Simulation summary

Compound	Symmetry	Method	Remark	Paramagnetic Curie temperature θp [K]	experiment
FeP2O7	P21	r²SCAN+U	-	-347	-
CsFeMo2O8	#147	r²SCAN+U	-	-13	-
Sr3Sn2VO9	#12	r²SCAN+U	-	-6.2	-
Sr7Re4O19	#12	r2SCAN	With all its spins parallel, the crystal lies 29 meV per spin above this order in r2SCAN, which is far more than in the model. So its spins don't follow the model, and none of these values can be relied on	357	-
YCr(BO3)2	#148	r²SCAN+U	-	11	-
ZnMnF4	#9	r²SCAN+U	-	-17	Mn0.5Zn0.5F2 (alloy, rutile, P42/mnm): Curie-Weiss temperature -49.5 K (Curie-Weiss fit 76-295 K, magnetic susceptibility)
RbIn2TiBr6	P-1	r²SCAN+U+rVV10	-	-0.002	-
MnGa2S4	#121	r2SCAN	-	-53	MnGa2S4 (alpha, monoclinic, C2/c): Curie-Weiss temperature -50 K